First-principles data

Crystal; System; Theory; Remark; Stable charge q between the valence and conduction band edges of a-InGaZn₄O₇ [e]
defect complex of an oxygen vacancy and an added hydrogen atom near the a-HfO₂/a-InGaZn₄O₇ heterointerface; 0.1 Å into the amorphous InGaZn4O7 from interface 2; HSE; "one site in one model; shallow levels aren't counted; the passivant doesn't stay bonded at the defect; includes a wider rearrangement of the stack; its depth differs with its charge"; 3